Calculated properties

Task: estimate the rev-vdW-DF2 result for GeSbSe in P-3m1.
Answer: calculated energy band gap 0.00 eV

Task: estimate the HSE result for RbK2CoV2O8 in C2/m.
Answer: calculated energy band gap 2.58 eV

Q: What does HSE give for Na2B4O7 in I41cd?
A: The calculated energy band gap is 7.58 eV.

Q: What does HSE give for Ga2GeS in I-42d?
A: The calculated energy band gap is 1.47 eV.

Q: What does HSE06+D3 give for BaAg2Te2 in Pnma?
A: The calculated energy band gap is 1.54 eV.

Task: estimate the r2SCANh result for AlRe3O12 in Ia-3.
Answer: calculated energy band gap 5.51 eV

Task: estimate the HSE result for Zn5BeSe4Br4 in Cmm2.
Answer: calculated energy band gap 3.34 eV

Task: estimate the r²SCAN result for Tl2AgAl3Si3O12 in Cc.
Answer: calculated energy band gap 3.52 eV

Task: estimate the HSE result for LiZn2InTe4 in I-4.
Answer: calculated energy band gap 1.85 eV

Q: What does HSEsol give for Nb8Mo6O7 in P4/mmm?
A: The calculated energy band gap is 0.00 eV.

Q: What does HSE give for CaPt3O6 in C2/m?
A: The calculated energy band gap is 2.58 eV.

Task: estimate the r²SCAN result for BaEuF4 in I41/amd.
Answer: calculated energy band gap 0.37 eV